Calculated properties

With ωB97M-V/SMD//B3LYP-D4, we obtain for the third transition state in the aqueous cleavage of the Ge-Ge bond of Ge(GeH3)(OH)2-GeH3 (a cluster model of germanium) by F⁻ (2 further explicit waters, etchant at 1 mol/L, associative path; at this point: H transfer) an intrinsic atomic orbital charge on the central Ge of 1.36 e and an intrinsic atomic orbital charge on the leaving Ge of -0.08 e.

With ωB97M-V/SMD//B3LYP-D4, we obtain for the intermediate in the aqueous cleavage of the Ge-Si bond of GeH(SiH3)(OH)-SiH3 (a cluster model of SiGe) by F⁻ with NH4⁺ (3 further explicit waters, etchant at 1 mol/L, its parts already together, direct path with no adduct; at this point: with the bond broken and a new group on the center) an intrinsic atomic orbital charge on the central Ge of 1.04 e, an intrinsic atomic orbital charge on the leaving Si of -0.28 e and a Ge-F Wiberg bond order (new bond) of 0.55.

With ωB97M-V/SMD//B3LYP-D4, we obtain for the third transition state in the aqueous cleavage of the Ge-Ge bond of GeH2(OH)-GeH3 (a cluster model of germanium) by water (helped by NH3) (3 further explicit waters, etchant at 1 mol/L, associative path; at this point: H transfer) an intrinsic atomic orbital charge on the central Ge of 1.13 e and an intrinsic atomic orbital charge on the leaving Ge of -0.09 e.